m-hafnium oxide, pair made of a F atom occupying an O lattice site and a C atom occupying an O lattice site, charge-state-specific ground-state geometry / DD-r2SCAN (remark: the pair may not be bound; the supercell may bias an open shell's anisotropy; not checked against measurements) / biaxial strain coefficient of the formation energy ((001) plane, tensile strain positive) in charge state +4, Fermi energy at the valence-band maximum -59 meV/% / rate of change of formation energy with axial tensile strain, stress applied along [100] only, charge +4, electron chemical potential at the valence band maximum 95 meV/%